First-principles data

[r2SCAN+rVV10] P-3m1 SrMg2N2(10-11) on Cmcm DyCl3(010): work of separation per unit area = 0.329 J/m^2, smallest cross-interface atomic separation = 2.67 Å, interfacial dipole energy = -1.27 eV
[r2SCAN+rVV10] TaSe3(001) deposited on BiInO3(010) (remark: this method failed a lab check: work of separation): work of separation per unit area = 0.674 J/m^2
[r2SCAN+rVV10] I41/amd Mo2N(001) on I-4 ZnGa2Te4(100) (remark: this method failed a lab check: work of separation): work of separation per unit area = 1.46 J/m^2
[r2SCAN+rVV10] hexagonal C(0001) deposited on Ca2SnO4(010) (remark: this method failed a lab check: work of separation): work of separation per unit area = 0.403 J/m^2
[r2SCAN+rVV10] NbOBr2 homobilayer: separation energy per unit area = 0.229 J/m^2, interlayer shear force constant per unit area = 19.8 GPa/nm, interlayer gap measured between outermost atom centers = 2.56 Å
[r2SCAN+rVV10] P-6m2 WN(10-10) on I4/mmm Ca4Bi2O(001) (remark: this method failed a lab check: work of separation): work of separation per unit area = 1.05 J/m^2
[r2SCAN+rVV10] BaF2(111) deposited on BaSiO3(001): work of separation per unit area = 0.476 J/m^2, smallest cross-interface atomic separation = 2.60 Å, interfacial dipole energy = 0.534 eV
[r2SCAN+rVV10] XeF4(11-1) deposited on PrOI(001): work of separation per unit area = 0.150 J/m^2, smallest cross-interface atomic separation = 3.14 Å, interfacial dipole energy = 0.0255 eV